Formula & Case & Theory & Result \\
\hline
monoclinic gallium oxide & tin replacing gallium paired with titanium replacing gallium & HSE & binding energy (positive if they attract) (Fermi level at the host's own trapped hole's level) -0.38 eV; binding energy (positive if they attract) (Fermi level at mid-gap) -0.38 eV; binding energy (positive if they attract) (Fermi level at the conduction band's bottom) 0.01 eV; binding energy (positive if they attract) (between neutral defects) 0.01 eV \\
tetragonal bilayer strontium ruthenate & neutral oxygen vacancy, site 8g at 0 0.5 0.1, O-rich & r²SCAN & unrelaxed formation energy 4.25 eV; change of net moment 0.2 μB \\